Computed values

compound, case, method, remark, NQCC C_Q for ¹⁷O [MHz], quadrupole asymmetry parameter η
a-InGaZnO4, "O atom (bonded to 1 Ga and 2 Zn; to 1 In, 1 Ga and 2 Zn without the defect; 3.00 Å from the defect) at an O vacancy (charge +2; the missing O was bonded to 1 Ga and 2 Zn; nearest metals Zn at 2.2 Å, Ga at 2.5 Å, Zn at 2.8 Å, Ga at 3.1 Å and Ga at 3.5 Å)", DFT-r2SCAN, such values missed their lab check; a learned potential made the glass, 4.92, 0.80